DFT results

neutral Ca atom interacting with a neutral Cd atom in vacuum, lowest electronic state found, classical scattering, repulsive part of the potential, Cd projectile on a stationary Ca target, lab-frame energy
functional: scalar-relativistic r2SCAN
remark: not checked against measurements
nuclear stopping cross section (at 380 eV): 637 eV Å²
nuclear stopping cross section (at 1141 eV): 1140 eV Å²
nuclear stopping cross section (at 3805 eV): 2030 eV Å²
nuclear stopping cross section (at 11415 eV): 3060 eV Å²

neutral I atom interacting with a neutral Os atom in vacuum, lowest electronic state found, classical scattering, repulsive part of the potential, I projectile on a stationary Os target, lab-frame energy
functional: scalar-relativistic r2SCAN
remark: not checked against measurements
nuclear stopping cross section (at 167 eV): 461 eV Å²
nuclear stopping cross section (at 500 eV): 912 eV Å²
nuclear stopping cross section (at 1667 eV): 1750 eV Å²
nuclear stopping cross section (at 5001 eV): 2950 eV Å²

neutral As atom interacting with a neutral Re atom in vacuum, lowest electronic state found, classical scattering, repulsive part of the potential, As projectile on a stationary Re target, lab-frame energy
functional: scalar-relativistic r2SCAN
remark: not checked against measurements
nuclear stopping cross section (at 140 eV): 270 eV Å²
nuclear stopping cross section (at 421 eV): 520 eV Å²
nuclear stopping cross section (at 1402 eV): 979 eV Å²
nuclear stopping cross section (at 4207 eV): 1650 eV Å²

neutral Zn atom interacting with a neutral Cd atom in vacuum, lowest electronic state found, classical scattering, repulsive part of the potential, Zn projectile on a stationary Cd target, lab-frame energy
functional: scalar-relativistic r2SCAN
remark: not checked against measurements
nuclear stopping cross section (at 158 eV): 326 eV Å²
nuclear stopping cross section (at 474 eV): 620 eV Å²
nuclear stopping cross section (at 1582 eV): 1110 eV Å²
nuclear stopping cross section (at 4745 eV): 1780 eV Å²